First-principles data

With DFT-r2SCAN, we obtain for an O atom (bonded to 2 In and 1 Ga; 3.03 Å from the defect) at interstitial H (charge -1; as H on metal; nearest metals In at 1.7 Å, Ga at 2.4 Å, In at 2.6 Å, In at 3.1 Å and In at 3.2 Å) in InGaZnO₄ (amorphous) (remark: not checked against measurements; a learned potential made the glass; usually not the lowest form at this charge; without the cell's charged background, about 0.2 eV higher per unit of positive charge; with the core hole its sign may differ) an initial-state O 1s core-level binding energy shift relative to the O average in the defect-free film of -0.21 eV and an initial-state O 1s core-level binding energy shift relative to the same atom in the defect-free structure of -0.08 eV.